First-principles data

CrMnRuSb [F-43m] was studied in PBEsol (remark: doubtful), where its DOS within ~0.2 eV of EF equals 0.446 states/eV per atom, its mean carrier speed at the Fermi energy equals 2.001 10⁵ m/s, its degree of spin polarisation around EF equals 97.68 %, its arithmetic mean of the Voigt and Reuss shear moduli equals 86.69 GPa, its Young's modulus (Voigt–Reuss–Hill average) equals 225.1 GPa and its C11 equals 261.8 GPa.
Within PBEsol, a (110)-oriented Br2Cs2I4Nb surface [C2/m] (20.4 Å thick layer) is found to have an electron work function of 3.76 eV.